Computed values

Compound, Space group, Case, Functional, Remark, Result
clean W(110) surface, -, "(cyclopentadienyl)tris(dimethylamido)hafnium adsorbed on a full inhibitor layer of 1,3-dimethylimidazol-2-ylidene (bound by IMe → C5H7N2* + ½ H2; 3.4 per nm²), surface cell area 1.48 nm²", r2SCAN+rVV10, not checked against measurements, energy change on adsorption of the intact molecule (negative if bound) -0.84 eV
"polar orthorhombic (Pca21) ZrO2 with La on 3.12% of the cation sites, Y on 3.12% of the cation sites and compensating vacancies on 1.56% of the O sites", -, "stress-free, one quasi-random Zr30LaYO63 cell", HSE06, not checked against measurements, a-axis lattice parameter 5.285 Å; lattice constant b 5.075 Å; cell parameter c 5.117 Å
gas-phase reaction La(SiH3)Cl2 → LaCl2 + SiH3, -, -, a collision-limit estimate on PBE0-D3(BJ), not checked against measurements, upper-limit estimate of log10(k∞ / s⁻¹) at T = 200 °C -8.1; upper-limit estimate of log10(k∞ / s⁻¹) at T = 300 °C -3.7; upper-limit estimate of log10(k∞ / s⁻¹) at T = 400 °C -0.6
an isolated pair of neutral C and Bi atoms, -, "lowest electronic state found, positive if the Bi end is positive", scalar-relativistic r2SCAN, -, dipole moment μ at an interatomic distance of 0.2 Å 1.05 D; dipole moment μ at an interatomic distance of 0.25 Å 1.38 D; dipole moment μ at an interatomic distance of 0.3 Å 1.34 D; dipole moment μ at an interatomic distance of 0.35 Å 2.41 D; dipole moment μ at an interatomic distance of 0.4 Å 3.25 D; dipole moment μ at an interatomic distance of 0.45 Å 3.42 D
unsupported (001) thin film of β-phase (C2/m) Ga2O3 with a thickness of 6 cation layers, -, "indexed on a 12.2 × 3.0 × 5.8 Å cell, 2×1 cell, with 2 × (O replaced by 2 F) on each face per 37 Å² cell", LDA on r2SCAN+rVV10 geometries, not checked against measurements, "surface energy γ (mean of both faces, relative to the crystal and free HF and H2O at 0 K) -0.3 J m-2; energy relative to the bulk β (C2/m) phase and free HF and H2O at 0 K -49.7 meV per cation; ΔE per O → 2 F exchange vs. the bare slab (HF in, H2O out, negative if favorable) -2.272 eV; size of the vacuum-level shift from one face to the other 0.00 eV"
"three-coordinated Si defect (2 × Si, 1 × O neighbors) near the interface of Si(001) with HfSiO4", -, "at a depth of 0.7 Å in Si, measured from interface 1 between its upper (001) face and HfSiO4", HSE06, one site in one model; this method failed its lab check; includes rebonding, "ε_vert(0→-1) − EV(Si) 1.51 eV; structural relaxation energy after vertical charging, q = 0 to q = -1 0.45 eV; ε_vert(-1→0) − EV(Si) 0.50 eV; structural relaxation energy after vertical charging, q = -1 to q = 0 0.56 eV; configuration-coordinate difference ΔQ between the 0 and -1 charge states 3.9 amu^½ Å"
C-covered NiSi2(111) surface with Si termination (atomic C adlayer), -, supercell area of 1.15 nm², rev-vdW-DF2, the surface itself rearranges; lies above a mixture of thinner and denser layers in rev-vdW-DF2, work function at an adsorbate density of 3.5 nm⁻² 4.86 eV; mean atoms-in-molecules (Bader) net charge per adsorbate at 3.5 per square nanometre -2.11 e
interstitial O in amorphous In-Ga oxide (In:Ga = 1:5), -, "at a site where it rests at charge 0 as a peroxide ion, with O bonded to Ga at 1.96 Å, Ga at 1.98 Å, and O bonded to In at 2.06 Å, In at 2.26 Å", HSE06 (relaxed in HSE06), "a learned potential made the glass; not checked against measurements, and a related check on crystals missed; one site in one model", effective electron–electron correlation energy U -0.84 eV
amorphous In-Zn-O with In:Zn = 1:2, -, "O atom (neighbours Zn at 1.88 Å (which has 3 O), Zn at 2.01 Å (5 O), Zn at 2.12 Å (4 O), In at 2.16 Å (5 O); 2.63 Å from the defect) at interstitial H (charge 0; as H on metal; nearest metals Zn at 1.7 Å, In at 2.2 Å, Zn at 2.3 Å, Zn at 2.7 Å and In at 3.2 Å)", HSE06 on r2SCAN geometries, a learned potential made the glass; the structure isn't a minimum in HSE06; this form is never the stable one in HSE06, A_iso(¹⁷O) -11.2 MHz; principal value of A(¹⁷O) with the smallest magnitude 8.9 MHz; ¹⁷O hyperfine coupling Ayy (intermediate-magnitude principal value) 9.4 MHz; ¹⁷O hyperfine principal value (largest in magnitude) -51.9 MHz
"Si(110), H-capped at every top Si atom, with F in place of 0.8 H per nm²", -, 1.25 nm² supercell, rev-vdW-DF2//r2SCAN+rVV10, r2SCAN+rVV10 missed its lab check on level shifts, "ΔV_vac relative to the unmodified surface, referenced to the bulk-like potential in the slab interior 0.14 eV"
"amorphous mixed oxide of indium, gallium and zinc in the atomic proportions 2:1:1", -, "Ga atom (neighbours O at 1.86, 1.91, 1.95, 1.97 and 2.02 Å; H at 1.90 Å; nearest metal Zn at 2.86 Å; 1.9 Å from the defect) at interstitial H (charge 0; as H on metal; nearest metals Ga at 1.9 Å, Zn at 2.6 Å, Ga at 2.7 Å, Ga at 2.8 Å and In at 2.9 Å)", HSE06 on r2SCAN geometries, a learned potential made the glass; this method's Ga and In couplings were 30 to 70% too small in two measured radicals; the isotropic part lacks core polarization; this form is never the stable one in HSE06, A_iso(⁶⁹Ga) -216 MHz; smallest-magnitude principal component of the ⁶⁹Ga HFC tensor -188 MHz; ⁶⁹Ga hyperfine coupling Ayy (intermediate-magnitude principal value) -228 MHz; largest-magnitude ⁶⁹Ga A-tensor principal component -230 MHz
beta-Si3N4, P63/m, "N on Si's site, charge 0, spin 1/2, about C1 symmetry, nucleus: Si with 4 N at 1.71 to 1.79 Å, 2.8 Å from the atom with the most spin", PBEsol on HSE06 geometries, -, Voronoi spin population of the atom 0.008 electrons